DFT results

## Bi2BrISe2 in P3m1
r2SCAN+rVV10 results
principal component of the electric field gradient at the iodine site: 18.7 ×10²¹ V/m²
EFG asymmetry parameter η at the I site: 0.00
I quadrupolar coupling magnitude: 311 MHz
highest pure quadrupole resonance frequency of iodine: 93.4 MHz
principal component of the electric field gradient at the bromine site: 5.78 ×10²¹ V/m²
EFG asymmetry parameter η at the Br site: 0.00